Calculated properties

According to HISS, an O vacancy near the interface of SiO$_2$ on Si$_{0.75}$Ge$_{0.25}$(001) strained to Si (2.0 Å into the amorphous SiO2 from interface 1, total charge +1, reaction: among the atoms of Si-H-Si, a step that breaks Si-H and forms Si-Si and O-H) (remark: one path at one site in one model; the products have a lower arrangement; not checked against measurements) has a reaction energy (final less initial state) of 1.12 eV.
At the HSE06 level, an N dangling bond (backed by three Si) near the interface of Si3N4 on Si(111) (5.2 Å into the amorphous Si3N4 from interface 1, total charge 0, reaction: N-H + H′2 → N-H′ + HH′) (remark: one path at one site in one model; not checked against measurements) shows a reaction energy (final less initial state) of 0.00 eV.
At the RPBE level, an As dangling bond with one As, one Ga and one In back-bond near the Al$_2$O$_3$/As-terminated In$_{0.5}$Ga$_{0.5}$As(001) interface (1.4 Å into the In0.5Ga0.5As from interface 2, the lower As-terminated (001) face of In0.5Ga0.5As against Al2O3, total charge 0, reaction: As-F + H2O → As-OH + HF) (remark: one path at one site in one model; the end was held apart, and is no minimum; the path dips below its end; the end differs between HSE06 and r2SCAN; not checked against measurements) shows a reaction energy (final less initial state) of 1.19 eV.
According to HSE06, an O vacancy near the interface of m-HfO$_2$(001) on a-SiO$_2$ (2.2 Å into the amorphous SiO2 from interface 1, total charge 0, reaction: among the atoms of Si-Si + NH3, a step that breaks Si-Si and N-H and forms Hf-O, Hf-N, Hf-O, Si-O and Si-H) (remark: one path at one site in one model; not checked against measurements) has a reaction energy (final less initial state) of -2.26 eV.
According to r2SCAN+rVV10, host Al-O bond close to the interface of an amorphous Al$_2$O$_3$ film on amorphous SiO$_2$ (0.1 Å into the amorphous Al2O3 from interface 2, total charge 0, reaction: Al-O + H2 → Al-H + H-O) (remark: one path at one site in one model; the bonds that change differ from those named; not checked against measurements) has a reaction energy (final less initial state) of 0.89 eV.
According to r²SCAN, an N dangling bond (backed by two Si and one Ga) near the interface of Si3N4 on the polar faces of Al0.25Ga0.75N (1.4 Å into the amorphous Si3N4 from interface 1, the metal face, (0001), of Al0.25Ga0.75N against Si3N4, total charge 0, reaction: N-H + H′2 → N-H′ + HH′) (remark: one path at one site in one model; not checked against measurements) has a reaction energy (final less initial state) of 0.00 eV.
At the r²SCAN level, a dangling bond of N3≡Ga• type near the SiO$_2$ interface with both polar faces of GaN (0.7 Å into the GaN from interface 1, the Ga face, (0001), of GaN against SiO2, total charge 0, reaction: among the atoms of Ga-Cl + H2O, a step that breaks Ga-O, Ga-O and Ga-Cl and forms Ga-Cl, Ga-O and Ga-O) (remark: one path at one site in one model; not checked against measurements) shows a reaction energy (final less initial state) of -0.37 eV.